| formula | symmetry | case | theory | result |
|---|---|---|---|---|
| cubic MgLaAgIn(110) slab | F-43m, #216 | 12.9 Å thick film | HSE03+SOC | electronic DOS in a window of about ±0.2 eV centered on the Fermi energy 0.490 states/eV per atom |
| monoclinic Ni2CoRu3Si4 | P2/m, #10 | - | r²SCAN | atomic volume 13.0 Å3/atom |
| trigonal BaMgZn2Ga2 | P-3m1, #164 | - | r2SCAN+SOC | electronic DOS in a window of about ±0.2 eV centered on the Fermi energy 0.420 states/eV per atom |
| monoclinic Ge2SnF8 | C2/m, #12 | - | rVV10 | electron band mass 1.19 m₀ |
| trigonal Sc2O | P-3m1, #164 | - | PET-MAD-S 1.6 (machine-learned potential) | atomic volume 15.3 Å3/atom |
| Ta2GaC MAX phase | P63/mmc | Si substituting for C, 1 in 8 | r2SCAN+SOC | electronic DOS in a window of about ±0.4 eV centered on the Fermi energy 0.382 states/eV per atom |
| Ag3Te2 | P-421m | (001) surface, 15.4 Å film | r²SCAN | WF 5.22 eV |
| orthorhombic V5Ni | Cmmm, #65 | - | PET-OMat-S (machine-learned potential) | GH 50.35 GPa; VRH Young's modulus 138.2 GPa; Poisson's ratio (Voigt–Reuss–Hill average) 0.372; polycrystalline longitudinal sound velocity 6.077 km s⁻¹; shear sound speed (polycrystalline) 2.740 km s⁻¹; Debye temperature ΘD from the average sound velocity 391.9 K |